DFT results

At the GGA-PBEsol level, Cd2AlIn3Se8 (R-3m) (remark: without LO-TO splitting) shows a highest-frequency Γ mode without LO–TO splitting of 287 cm⁻¹.

At the PET-OMat-S (machine-learned potential) level, RbYCl2Br2 (R3m) (remark: without LO-TO splitting) shows a highest-frequency Γ mode without LO–TO splitting of 236 cm⁻¹.

At the PET-OMAD-S (machine-learned potential) level, Y6WSe12 (R-3) (remark: without LO-TO splitting) shows a highest-frequency Γ mode without LO–TO splitting of 239 cm⁻¹.

According to MACE-MPA-0 (machine-learned potential), Co4CuIn3 (P3m1) (remark: without LO-TO splitting) has a highest-frequency Γ mode without LO–TO splitting of 208 cm⁻¹.

At the PET-OMat-S+D3(BJ) (machine-learned potential) level, C6H5ClN2 (P-1) (remark: without LO-TO splitting) shows a highest-frequency Γ mode without LO–TO splitting of 3166 cm⁻¹.

At the EAM (force field) level, TiWAl6 (C2/m) (remark: doubtful: it relaxed to a cell whose proportions differ from the given one's by over 8%; without LO-TO splitting) shows a highest-frequency Γ mode without LO–TO splitting of 288 cm⁻¹.

According to MACE-MPA-0 (machine-learned potential), TiGe2O6 (P-31m) (remark: without LO-TO splitting) has a highest-frequency Γ mode without LO–TO splitting of 706 cm⁻¹.

According to PET-OMat-S (machine-learned potential), Mg2Fe3Al (R-3m) (remark: without LO-TO splitting) has a highest-frequency Γ mode without LO–TO splitting of 405 cm⁻¹.